First-principles data

- Ba2ZrPbO6 [Fm-3m], +0.75% biaxial strain in the (111) plane: r²SCAN unit cell dimension a 8.516 Å, crystal density 7.196 g/cm³, avg. NN distance rNN 2.279 Å, shortest Ba–neighbor distance in the first coordination shell 2.995 Å, maximum first-shell Ba–neighbour separation r_max 3.024 Å, out-of-plane strain normal to (111) -0.551 %